Simulation summary

Task: estimate the RPBE at r²SCAN's lattice result for a sulfur-for-oxygen substitution in ordered Hf0.5Zr0.5O2 (Pc) (polar orthorhombic phase, Hf and Zr in alternate (001) planes, charge -1, at a 3-fold site of O, C1 symmetry, atom: the defect's S, with 2 Zr, 2 Hf and 5 O as neighbours).
Answer: ω_E (stiffest axis, all other atoms clamped) 482 cm^-1